HSE06 run on ordered Mg0.5Hg0.5S (Pmc21) finished: mean atomic volume = 24 Å^3/atom